First-principles data

According to PBEsol, Ir2C in Pnnm has a mean atomic volume of 12 Å³/atom.